Computed values

We ran r2SCAN on the (0001) surface of kagome Fe3Sn2 (R-3m) (ending in Sn over Sn and, on the other side, ending in Sn over 3 Fe) and found that its mean surface energy γ is 0.94 J m⁻² and its average tensile surface stress (τ11 + τ22)/2 is 2.2 N/m. We ran r2SCAN on the (110) face of IrBi₃O₇ (Cmcm) (half a layer of O termination above 2 O and Bi and, on the other side, half a layer of O termination above 3 O) and found that its mean surface energy γ is 0.65 J m⁻² and its average tensile surface stress (τ11 + τ22)/2 is -0.1 N/m. When the (110) face of V₄C₃ (Cmmm) (C termination above 2 V and, on the other side, 2 V termination above 2 C) is calculated with r2SCAN, the mean surface energy γ is 3.37 J m⁻² and the average tensile surface stress (τ11 + τ22)/2 is 0.1 N/m. When the (331̄) face of Cd₃O₂S (Cc) (Cd termination above CdO₂S) is calculated with r2SCAN, the mean surface energy γ is 0.70 J m⁻² and the average tensile surface stress (τ11 + τ22)/2 is -0.4 N/m.